formula, symmetry, theory, remark, result
Zr₃Al, "Pmm2, #25", HSE06, doubtful: it includes the strain energy of another functional's geometry, formation enthalpy -0.18 eV atom⁻¹
Al₂GaZr, "I4/mmm, #139", HSE06, without LO-TO splitting, highest phonon wavenumber at q = 0 (without LO–TO splitting) 297 cm^-1